ωB97M-V//r²SCAN+rVV10 run on amorphous SiO2 film surface with an areal OH density of 4.1/nm², H2 adsorbed on a full inhibitor layer of trimethoxy(phenyl)silane (bound by SiPh(OMe)3 + H* → SiC8H11O2* + CH4O; 2.1 per nm²), 1.45 nm² cell (remark: r2SCAN+rVV10 missed its lab check on layers' densities and losses; one patch of a glass that a learned potential made; the slab has a lower form) finished: molecular adsorption energy (negative if bound) = -0.05 eV
HSE06-D3(BJ)//r²SCAN+rVV10 run on amorphous Si3N4, surface groups: 4.3 NH2/nm² + 4.3 NH/nm², benzenethiol adsorbed, 1.16 nm² cell (remark: not checked against measurements; one patch of a glass that a learned potential made; the slab has a lower form) finished: molecular adsorption energy (negative if bound) = -0.97 eV
HSE06-D3(BJ)//r²SCAN+rVV10 run on amorphous Al2O3 with 7.2 OH per nm², MoO2Cl2 adsorbed on a full inhibitor layer of hexamethyldisilazane (bound by SiMe3(NHSiMe3) + H* → SiC3H9* + SiC3H11N; 2.7 per nm²), 1.11 nm² cell (remark: not checked against measurements; one patch of a glass that a learned potential made; the slab has a lower form) finished: molecular adsorption energy (negative if bound) = -0.69 eV
optB88-vdW//r²SCAN+rVV10 run on bare Ru(0001), (cyclopentadienyl)tris(dimethylamido)hafnium adsorbed on a full inhibitor layer of ethanethiol (bound by EtSH → C2H5S* + ½ H2; 6.3 per nm²), 1.57 nm² cell (remark: not checked against measurements) finished: molecular adsorption energy (negative if bound) = -0.80 eV